With r2SCAN, we obtain for V on Ru's site in amorphous Ru80P20 (mean over sites) (remark: not checked against measurements; a learned potential made the glass; sites were chosen for an easy hop of the host's atom) a binding energy to a neighboring Ru vacancy (positive = attractive) of 0.00 eV and a jump barrier into an adjacent ruthenium vacancy of 0.74 eV.